{"formula": "PS2", "sg": "P-3m1", "xc": "HSE06+D3(BJ)", "formation energy [eV/atom]": -0.13}
{"formula": "Hf3SSe2Te3", "sg": "P3m1", "xc": "LDA", "remark": "doubtful: it includes the strain energy of another functional's geometry", "formation energy [eV/atom]": -1.11}
{"formula": "CoGa2S4", "sg": "P-3m1", "xc": "HSE06", "remark": "doubtful: it includes the strain energy of another functional's geometry", "formation energy [eV/atom]": -0.70}
{"formula": "Ge3OTi5", "sg": "P63/mcm", "xc": "LDA", "remark": "doubtful: it includes the strain energy of another functional's geometry", "formation energy [eV/atom]": -1.34}